Simulation summary

DFT-r2SCAN predicts that Ag2CdSiSe2Te2 [C2] (remark: doubtful) has a reciprocal of the direction-averaged inverse hole effective mass of 0.896 mₑ. DFT-PBEsol gives beryllium monosulfide (BeS) [P4₂/mnm, No. 136] (+3% biaxial strain in the (001) plane) an E(ε) − E(0) of 13.06 meV atom⁻¹ and a ⟨σ∥⟩ (tension positive) of 4.821 GPa. DFT-PBEsol gives RbNbCl₆ [R-3, No. 148] (at 8 GPa) an atomic volume of 21.0 A^3/atom. SCAN+rVV10 gives TaNi₂Al₃ [P4/mmm, No. 123] an atomic volume of 13.0 A^3/atom. HISS predicts that LuInSe₂ [R3m, No. 160] (+0.5% biaxial strain in the (0001) plane) has a frequency of the lowest Γ-point optical mode (negative values denote imaginary frequencies) of 37.80 cm-1. DFT-HSE06 gives In3Al2P2As3 [R3m] (+0.5% biaxial strain in the (0001) plane) a computed direct band gap of 1.223 eV, an E(ε) − E(0) of 0.573 meV atom⁻¹ and a ⟨σ∥⟩ (tension positive) of 0.726 GPa. DFT-HSE06 gives Zr₂CuAl [Pmmm, No. 47] an electronic DOS in a window of about ±0.2 eV centered on the Fermi energy of 0.498 states/eV per atom and an average electron speed at the Fermi level of 5.368 10⁵ m/s. DFT-PBEsol predicts that Rh₄CuAl₅ [P4/mmm, No. 123] has an elastic constant C33 of 285.2 GPa, an elastic constant C44 of 117.4 GPa, a ν_VRH of 0.273, a longitudinal wave speed cL in a polycrystal of 6.532 km/s, a polycrystalline transverse sound velocity of 3.650 km/s and a θD from elastic constants of 513.3 K. rMGGAC gives magnesium indium telluride (MgIn₂Te₄) [P-42m, No. 111] (remark: doubtful) a me* of 0.22 mₑ. DFT-r2SCAN gives Cs₂MgPbTe₄ [I-42m, No. 121] a me* of 0.48 mₑ. GW (G₀W₀@r2SCAN) gives Nb₂N₂SO [P-1, No. 2] a computed band gap of 0.96 eV. DFT (LDA) gives RuCu₂Al₄ [I4/mmm, No. 139] an electronic DOS in a window of about ±0.2 eV centered on the Fermi energy of 0.470 states/eV per atom.